Simulation summary

compound, case, theory, remark, atoms-in-molecules (AIM) charge on W in the ground state [e], "W Bader charge (core-hole state, incl. hole charge) [e]"
bare W(110), "surface W atom (bonded to H and 10 W, and to Si of the adsorbate; level with the adsorbate-free surface's top heavy atom; one of 3 alike) beside intact adsorbed SiH4, coverage 0.88 per nm²", r²SCAN on r²SCAN+rVV10 geometries, "partly dissociated, with a bond stretched by over 18%; at best metastable, as a reacted form is lower", 0.16, -0.49